First-principles data

At the PBEsol level, a neutral Ba vacancy in TiSrBaO4 (space group I4mm) (35-atom cell) shows an average outward breathing displacement of the defect's nearest neighbours of 0.089 Å and a maximum displacement of a host atom from its unrelaxed position of 0.139 Å.

At the r²SCAN level, a neutral Si vacancy (next to 2 Pt, 2 Si, 2 Ti and 3 Zr) in PtTiZr2Si4 (space group Pm) (32-atom cell) shows an average outward breathing displacement of the defect's nearest neighbours of -0.056 Å and a maximum displacement of a host atom from its unrelaxed position of 0.174 Å.

According to PBE, a neutral N vacancy (site 1 of 4) in α-silicon nitride (28-atom cell) has an average outward breathing displacement of the defect's nearest neighbours of -0.046 Å and a maximum displacement of a host atom from its unrelaxed position of 0.194 Å.

At the r2SCAN+D3(BJ) level, a neutral Se-on-Te antisite in Ga2TeSe (space group P6_3mc) (32-atom cell) shows an average outward breathing displacement of the defect's nearest neighbours of -0.057 Å and a maximum displacement of a host atom from its unrelaxed position of 0.057 Å.

At the r²SCAN level, a neutral Si vacancy in LaNi2Si (space group R-3m) (32-atom cell) shows an average outward breathing displacement of the defect's nearest neighbours of -0.035 Å and a maximum displacement of a host atom from its unrelaxed position of 0.040 Å.

At the PBEsol level, a neutral Cu vacancy in RuCuAl4 (space group P4/mmm) (24-atom cell) shows an average outward breathing displacement of the defect's nearest neighbours of -0.040 Å and a maximum displacement of a host atom from its unrelaxed position of 0.062 Å.

According to PBEsol, a neutral F vacancy (site 1 of 4) in CuBaF4 (space group Cmc2_1) (24-atom cell) has an average outward breathing displacement of the defect's nearest neighbours of -0.134 Å and a maximum displacement of a host atom from its unrelaxed position of 0.433 Å.

At the PBEsol level, a neutral Cd vacancy (site 3 of 3) in CdPbTe2 (space group P1) (24-atom cell) shows an average outward breathing displacement of the defect's nearest neighbours of 0.016 Å and a maximum displacement of a host atom from its unrelaxed position of 0.190 Å.

At the PBEsol level, a neutral Ti-on-Zr antisite in TiZrC2 (space group R-3m) (28-atom cell) shows an average outward breathing displacement of the defect's nearest neighbours of -0.060 Å and a maximum displacement of a host atom from its unrelaxed position of 0.061 Å.

According to PBEsol, a neutral F vacancy (site 2 of 3) in FeMg3F8 (space group Cmmm) (24-atom cell) has an average outward breathing displacement of the defect's nearest neighbours of 0.243 Å and a maximum displacement of a host atom from its unrelaxed position of 0.282 Å.

According to PBE+D3(BJ), a neutral Te-on-S antisite in Ga4Te3S (space group P3m1) (under -2% of biaxial strain in the (0001) plane, 32-atom cell) has an average outward breathing displacement of the defect's nearest neighbours of 0.130 Å and a maximum displacement of a host atom from its unrelaxed position of 0.130 Å.

According to PBEsol, a neutral Cu-on-Ga antisite in Ga2Cu2S3Se (space group C2) (32-atom cell) has an average outward breathing displacement of the defect's nearest neighbours of -0.054 Å and a maximum displacement of a host atom from its unrelaxed position of 0.098 Å.

According to PBEsol, a neutral Mg vacancy (site 1 of 4) in Mg4Se3Te (space group Cm) (32-atom cell) has an average outward breathing displacement of the defect's nearest neighbours of -0.210 Å and a maximum displacement of a host atom from its unrelaxed position of 0.535 Å.

According to PBEsol, a neutral Ni vacancy (site 1 of 2) in Ni2PtIrSi4 (space group Pm) (32-atom cell) has an average outward breathing displacement of the defect's nearest neighbours of -0.019 Å and a maximum displacement of a host atom from its unrelaxed position of 0.078 Å.

According to PBEsol, a neutral C vacancy in α-CTa2 (space group P-3m1) (27-atom cell) has an average outward breathing displacement of the defect's nearest neighbours of 0.034 Å and a maximum displacement of a host atom from its unrelaxed position of 0.036 Å.

At the r²SCAN level, a neutral N-on-C antisite in Hf2CN (space group R-3m) (28-atom cell) shows an average outward breathing displacement of the defect's nearest neighbours of 0.018 Å and a maximum displacement of a host atom from its unrelaxed position of 0.021 Å.